First-principles data

[the study of doping limits (r²SCAN, against HSE06's band edges)] LiAc2TaO6 (P21/c): p-type doping limit relative to the valence band maximum = 1.59 eV, n-type doping limit (E_CBM − EF) = 0.80 eV
[the study of doping limits (r²SCAN, against HSE06's band edges)] lanthanum indium oxide (La3In5O12) (Ia-3d): p-type doping limit relative to the valence band maximum = 1.05 eV
[the study of doping limits (r²SCAN, against HSE06's band edges)] ZnAlON (Pmc21): p-type doping limit relative to the valence band maximum = 1.58 eV
[the study of doping limits (r²SCAN, against HSE06's band edges)] Ti9GeO20 (C2/m): p-type doping limit relative to the valence band maximum = 1.31 eV
[the study of doping limits (r²SCAN, against HSE06's band edges)] tricalcium tungstate (Ca3WO6) (P21/c): p-type doping limit relative to the valence band maximum = 1.59 eV, n-type doping limit (E_CBM − EF) = 0.27 eV
[the study of doping limits (r²SCAN, against HSE06's band edges)] Ba2LuNbO6 (Fm-3m): p-type doping limit relative to the valence band maximum = 1.00 eV, n-type doping limit (E_CBM − EF) = -0.01 eV
[the study of doping limits (r²SCAN, against HSE06's band edges)] beta-MgMoO4 (C2/m): p-type doping limit relative to the valence band maximum = 1.27 eV
[the study of doping limits (r²SCAN+rVV10, against HSE06's band edges)] titanium tin oxide (Ti2Sn3O10) (P-421m): p-type doping limit relative to the valence band maximum = 1.54 eV
[the study of doping limits (r²SCAN, against HSE06's band edges)] MgB9N (R-3m): p-type doping limit relative to the valence band maximum = -0.57 eV, n-type doping limit (E_CBM − EF) = 0.04 eV
[the study of doping limits (r²SCAN+rVV10, against HSE06's band edges)] AlGeSe3 (P-31m): p-type doping limit relative to the valence band maximum = 0.45 eV
[the study of doping limits (r²SCAN+rVV10, against HSE06's band edges)] AlZnSbTe (P3m1): p-type doping limit relative to the valence band maximum = 0.23 eV, n-type doping limit (E_CBM − EF) = 0.91 eV, min(n-type doping limit below CBM, p-type doping limit above VBM) = 0.23 eV
[the study of doping limits (r²SCAN, against HSE06's band edges)] erbium tantalum oxide (ErTa3O9) (P21/m): p-type doping limit relative to the valence band maximum = 1.33 eV, n-type doping limit (E_CBM − EF) = -0.22 eV
[the study of doping limits (r²SCAN, against HSE06's band edges)] calcium yttrium scandium oxide (CaYScO4) (Pnma): p-type doping limit relative to the valence band maximum = 1.67 eV, n-type doping limit (E_CBM − EF) = 0.37 eV
[the study of doping limits (r²SCAN+rVV10, against HSE06's band edges)] calcium molybdenum oxide (Ca3MoO6) (P21/c): p-type doping limit relative to the valence band maximum = 1.90 eV, n-type doping limit (E_CBM − EF) = -0.28 eV
[the study of doping limits (r²SCAN+rVV10, against HSE06's band edges)] magnesium beryllium selenide (MgBeSe2) (I-42d): p-type doping limit relative to the valence band maximum = -0.12 eV, n-type doping limit (E_CBM − EF) = 0.39 eV
[the study of doping limits (r²SCAN, against HSE06's band edges)] InRb2Ge4As7 (Cm): p-type doping limit relative to the valence band maximum = 0.62 eV, n-type doping limit (E_CBM − EF) = -0.02 eV, min(n-type doping limit below CBM, p-type doping limit above VBM) = -0.02 eV